Simulation summary

triclinic Zn2SnGeAsSb3 (space group P1), at 0.5 gigapascals by DFT-PBEsol -> maximum first-shell Sb–neighbour separation r_max 2.812 Å, relative change in volume ΔV/V_0 -0.917 %